DFT results

Hg1 O1 in C2/c, neutral hydrogen interstitial, supercell size: 36 atoms, chemical potential limit: Hg-rich by rVV10 => E_f -0.2 eV
Mo2 N4 Ta1 W1 in P-3m1, neutral hydrogen interstitial, 32-atom supercell, referenced to the pure elements by DFT-LDA (remark: doubtful: it includes the strain energy of another functional's geometry) => E_f 1.2 eV